Calculated properties

T′-lanthanum cuprate (I4/mmm, tetragonal) ((100) biaxial strain, ε = -0.75%) was studied in r2SCAN+SOC, where its theoretical electronic band gap equals 0.00 eV.
triclinic Hg2AsI2 (P-1, triclinic) was studied in HSE06+D3(BJ), where its theoretical electronic band gap equals 2.08 eV.
hexagonal AuCu (P-6m2, hexagonal) was studied in mBEEF, where its theoretical electronic band gap equals 0.00 eV.
In experiments on HgS (red HgS, P3121), the band gap is 2.1 eV. Within DFT (LDA), tetragonal mercuric sulfide (P4_2/mnm, tetragonal) is found to have a theoretical electronic band gap of 0.00 eV.